Simulation summary

With HSE06, we obtain for neutral Ga on the Pt site (GaPt) in Mg3Pt2PdGa3 [No. 157] (27 atoms/cell) a density of states within about 0.4 eV of the Fermi level of 0.291 states/eV per atom.
Calculations on Ba3Mg2In7 [R-3m] with r2SCAN+SOC yield a density of states within about 0.4 eV of the Fermi level of 0.432 states/eV per atom.
Calculations on neutral Li at an interstitial site (Li_i) in ordered Ta0.5Nb0.5WS4 [No. 156] (36 atoms/cell) with rev-vdW-DF2 yield a density of states within about 0.4 eV of the Fermi level of 0.459 states/eV per atom.
With r2SCAN, we obtain for Au on the Ir site (AuIr) in CoIrSi4 [No. 123] (substitution level 1/4) a density of states within about 0.4 eV of the Fermi level of 0.262 states/eV per atom.
Calculations on Cl on the S site (ClS) (site 1 of 7) in ordered NbMoS3.5Se0.5 [No. 156] (substitution level 1/21) with BEEF-vdW yield a density of states within about 0.4 eV of the Fermi level of 0.348 states/eV per atom.
With HSE06, we obtain for a neutral In-on-As antisite (next to 2 B) in InB5P3As3 [Cm] (36-atom cell) a density of states within about 0.4 eV of the Fermi level of 0.008 states/eV per atom.
Calculations on a neutral Sr vacancy (VSr) in SrAg6As2 [No. 123] (36 atoms/cell) with r2SCAN yield a density of states within about 0.4 eV of the Fermi level of 0.319 states/eV per atom.
Calculations on a neutral Co vacancy (VCo) (site 3 of 3) in Y2FeCo3Si4 [No. 115] (40 atoms/cell) with r2SCAN yield a density of states within about 0.4 eV of the Fermi level of 0.519 states/eV per atom.
Calculations on Pd substituting for Ni (next to 4 Fe, 5 Ni and 3 Pt) in Fe3Co2Pt3Ni4 [Pm] (1 in 8) with r2SCAN yield a density of states within about 0.4 eV of the Fermi level of 0.552 states/eV per atom, a spin polarisation near the Fermi level of -43.90 %, a net spin moment of the cell of 34.29 μB and a largest spin moment on one atom of 3.319 μB.
Calculations on Ni on the Pt site (NiPt) (6-fold site) in La3Pt4Ga4 [No. 12] (substitution level 1/12) with PBEsol yield a density of states within about 0.4 eV of the Fermi level of 0.493 states/eV per atom.
Calculations on Cr on the Nb site (CrNb) in HfNb2AlC2 [No. 194] (25% Cr-doped) with r2SCAN+rVV10 yield a density of states within about 0.4 eV of the Fermi level of 0.301 states/eV per atom, a spin polarisation near the Fermi level of 20.93 %, a net spin moment of the cell of 2.535 μB and a largest spin moment on one atom of 2.281 μB.
With TM, we obtain for a neutral Zr vacancy in Sc3ZrSn2 [P-4m2] (24-atom cell) a density of states within about 0.4 eV of the Fermi level of 0.992 states/eV per atom.